When RuIrCo6 [Pmm2] is calculated with MACE-MPA-0 (machine-learned potential), the lowest q = 0 optical phonon frequency ν_opt (minus sign if imaginary) is 97.85 cm⁻¹.
We ran HSE06 on Y2W [I4/mmm] (at 2 GPa) and found that its lowest q = 0 optical phonon frequency ν_opt (minus sign if imaginary) is 104.8 cm⁻¹.
We ran r2SCAN on Ni4InSn2Sb [I4/mmm] and found that its lowest q = 0 optical phonon frequency ν_opt (minus sign if imaginary) is -129.3 cm⁻¹.
When Zr6FeBi2 [P-62m] is calculated with r2SCAN, the lowest q = 0 optical phonon frequency ν_opt (minus sign if imaginary) is 72.86 cm⁻¹.
When MgSn2PbTe4 [P2/m] is calculated with BEEF-vdW, the lowest q = 0 optical phonon frequency ν_opt (minus sign if imaginary) is -36.97 cm⁻¹.
We ran WC on Na2Se5 [C2/m] and found that its lowest q = 0 optical phonon frequency ν_opt (minus sign if imaginary) is 18.18 cm⁻¹.
We ran PET-MAD-S 1.6 (machine-learned potential) on BaSr2PdO5 [Immm] and found that its lowest q = 0 optical phonon frequency ν_opt (minus sign if imaginary) is -259.6 cm⁻¹.
We ran SevenNet-l3i5 (machine-learned potential) on Cu2AuIn4 [C2/m] and found that its lowest q = 0 optical phonon frequency ν_opt (minus sign if imaginary) is 43.35 cm⁻¹.